{"formula": "In3GaAs2Sb2", "sg": "Pm", "xc": "DFT-r2SCAN", "computed bandgap [eV]": 0.00}
{"formula": "tetragonal Rb2TlGaCl6", "sg": "P4/mmm", "xc": "TPSS", "computed bandgap [eV]": 0.00}
{"formula": "orthorhombic HfO2 (hafnium oxide)", "sg": "Pmn21", "case": "applied [100]–[010] shear of +2.25%", "xc": "DFT (LDA)", "computed bandgap [eV]": 3.63, "measured": "unstrained HfO2 (phase not stated): band gap 6.0 eV"}
{"formula": "Bi4SeS2", "sg": "R-3m", "xc": "DFT-HSE06", "computed bandgap [eV]": 0.00}
{"formula": "monoclinic NbMo2Pt2Al6", "sg": "Cm", "xc": "optB88-vdW", "computed bandgap [eV]": 0.00}
{"formula": "orthorhombic Fe3Pd5", "sg": "Cmmm", "case": "FM spin arrangement", "xc": "v2-sregTM", "computed bandgap [eV]": 0.00}
{"formula": "trigonal Ga2B2N3As", "sg": "P3m1", "xc": "r²SCAN+rVV10", "computed bandgap [eV]": 0.00}
{"formula": "trigonal NbW3SSe7", "sg": "P3m1", "xc": "HSE12s", "computed bandgap [eV]": 0.00}